Formula, Symmetry, Case, Functional, Remark, Formation enthalpy [eV]
CsMg2Cd2As3, P4mm, "neutral Cd vacancy, 32-atom cell, from the pure elements", r2SCAN, -, 1.85
Sr4Zn3Ga, Pmm2, "neutral Sr vacancy (next to 2 Ga and 5 Zn), 32-atom cell, from the pure elements", MACE-MPA-0 (machine-learned potential), doubtful: it relaxed to a cell whose proportions differ from the given one's by over 8%, 1.62